Calculated properties

clean RuAl(110) surface, surface Ru atom (bonded to 6 Al and 4 Ru, and to N of the adsorbate; 0.2 Å above the adsorbate-free surface's top heavy atom) beside intact adsorbed HNMe2, coverage 1.00 per nm² by r2SCAN on r2SCAN+rVV10 geometries → ground-state Bader charge of Ru -1.49 e, Bader charge on Ru in the core-hole state, including the charge of the hole -1.36 e
uncovered (0001) face of ruthenium, surface Ru atom (bonded to 9 Ru, and to Cl of the adsorbate; level with the adsorbate-free surface's top heavy atom; one of 4 alike) beside reacted SiCl4 (split into Cl3Si (on Ru) and Cl (on Ru)), coverage 0.99 per nm² by r2SCAN on r2SCAN+rVV10 geometries (remark: other products may be lower) → ground-state Bader charge of Ru 0.08 e, Bader charge on Ru in the core-hole state, including the charge of the hole -0.20 e
WSi2 (I4/mmm), Ru on W's site at the stacking fault on (110), with a shift of 1/4[1-11] by r²SCAN → net atomic charge of Ru from Bader analysis, site nearest the fault plane -0.69 e, shortest interatomic distance from Ru at the site adjacent to the fault plane (closest site) 2.558 Å, Bader charge of Ru far from the fault -0.65 e, Ru nearest-neighbour distance far from the fault plane 2.617 Å, relaxation volume at a bulk-like site far from the fault plane -1.6 Å³
W (No. 223), interstitial Ru diffusion by r²SCAN → QTAIM charge of Ru in the ground-state configuration -1.07 e, Ru magnetic moment in the lowest-energy configuration 0.0 μB, ΔV<sub>rel</sub> (ground state) 21.4 Å³, nearest ruthenium-tungsten separation in the lowest-energy state 2.32 Å
TiC (No. 225), vacancy-mediated Ru diffusion, on C's site, paired with a vacancy of C by r²SCAN → QTAIM charge of Ru in the ground-state configuration -1.04 e, Ru magnetic moment in the lowest-energy configuration 0.0 μB, ΔV<sub>rel</sub> (ground state) 15.0 Å³, nearest ruthenium-titanium separation in the lowest-energy state 2.11 Å, nearest ruthenium-carbon separation in the lowest-energy state 2.55 Å
TaC (No. 225), interstitial Ru diffusion by r²SCAN → q<sub>Bader</sub>(Ru) at the transition state -0.17 e, local magnetic moment on Ru in the transition state 0.0 μB, relaxation volume at the saddle point 24.0 Å³, nearest ruthenium-carbon distance at the transition state 1.93 Å, nearest ruthenium-tantalum distance at the transition state 2.11 Å
Ru_i in amorphous Nb<sub>2</sub>O<sub>5</sub>, charge +1, mean over cells' lowest sites by r²SCAN (remark: a learned potential made the glass; charge or spin leaves the guest in some cells) → Bader effective charge of Ru, positive for electron loss 1.16 e, total magnetic moment 1 μB
single Ru interstitial in H-free a-SiOC containing 9% C, charge +3, mean over cells' lowest sites by r²SCAN (remark: the glass is a bond-switching model) → Bader effective charge of Ru, positive for electron loss 0.47 e, total magnetic moment 1 μB
Ru adatom on free-standing N-doped monovacancy graphene, with the 3 atoms around the C vacancy replaced by N, where it lands by r2SCAN+rVV10 → Bader effective charge of Ru, positive for electron loss 0.90 e, Hirshfeld spin population of Ru, N↑ − N↓ 0.00 μB, total magnetic moment 0 μB, d<sub>min</sub>(Ru–N) 1.91 Å
Ti<sub>2</sub>CN (No. 141), Ru interstitial defect (Ru<sub>i</sub>), an ordered alloy by r²SCAN → QTAIM atomic charge q(Ru) 0.10 e, Ru magnetic moment 0.0 μB, V<sub>rel</sub> 24.2 Å³, d<sub>min</sub>(Ru-C) 1.92 Å, d<sub>min</sub>(Ru-N) 1.92 Å, d<sub>min</sub>(Ru-Ti) 2.03 Å
Ru-for-Zr substitution in amorphous Zr<sub>41</sub>Si<sub>11</sub>N<sub>48</sub>, mean over sites by r²SCAN (remark: a learned potential made the glass) → Bader effective charge of Ru, positive for electron loss 0.56 e, QTAIM atomic volume of Ru 16.6 Å³, atomic magnetic moment of Ru 0.1 μB, minimum interatomic distance to Ru 2.11 Å
Si(111), with one H on each top Si atom, Ru atom (in H2O4Ru; bonded to 4 O, and to 3 Si of the surface) of reacted RuO4 (split into Ru (on Si), 2 × OH (with H from the slab, on Si) and 2 × O (on Si)), coverage 0.87 per nm² by r2SCAN on r2SCAN+rVV10 geometries (remark: other products may be lower) → ground-state Bader charge of Ru 0.22 e